Li4CTe6O in P-62m, No. 189
functional: MACE-MPA-0 (machine-learned potential)
volume: 23.6 Å3/atom